DFT results

r²SCAN+rVV10 run on Ca3SbBO3 in P63/mmc finished: G = 47 GPa, E = 115 GPa
DFT (r2SCAN) run on AsTe3V3 in P6_3/m, #176 finished: G = 38 GPa, E = 88 GPa
DFT (r2SCAN) run on Ag2Ca in P6_3/mmc, #194 finished: G = 20 GPa, E = 54 GPa
DFT (r2SCAN) run on CdS4Zn3 in I-42m, #121 finished: G = 29 GPa, E = 78 GPa
DFT (r2SCAN) run on LiB6 in Pm-3m finished: G = 72.1 GPa, E = 185 GPa
r²SCAN+rVV10 run on rock-salt titanium mononitride in Fm-3m, #225 finished: G = 206 GPa, E = 503 GPa; vs experiment: shear modulus = 173 GPa (Brillouin scattering), Young's modulus = 440 GPa
DFT (r2SCAN) run on InScSn in Cmcm, #63 finished: G = 42 GPa, E = 104 GPa
DFT (r2SCAN) run on Hf7MoO16 in P1 finished: G = 118 GPa, E = 303 GPa
r²SCAN+U run on Ba2O4V in I4/mmm, #139 finished: G = 51 GPa, E = 130 GPa
DFT (r2SCAN) run on D011 nickel trialuminide finished: G = 73 GPa, E = 184 GPa; vs experiment: Young's modulus = 138 GPa (single crystal, whisker, along its axis, median)
r²SCAN+rVV10 run on As2BaBi in C2/m, #12 finished: G = 22 GPa, E = 56 GPa
r²SCAN+D4 run on orthorhombic Bi2Se3 in Pnma finished: G = 12 GPa, E = 31 GPa; vs experiment: Bi2Se3 (R-3m): Young's modulus = 110.2 GPa (Se-deficient, Bi-rich, c-axis-oriented film on InP(111), nanoindentation)
DFT (r2SCAN) run on K2Ti3O7 in P21/m finished: G = 43 GPa, E = 112 GPa
DFT (r2SCAN) run on LaAu2Si2 in I4/mmm finished: G = 55 GPa, E = 144 GPa
DFT (r2SCAN) run on Mo13Nb3 in Pm-3m, #221 finished: G = 115 GPa, E = 300 GPa
r²SCAN+U run on LiNiO4Sn in Imma, #74 finished: G = 65 GPa, E = 163 GPa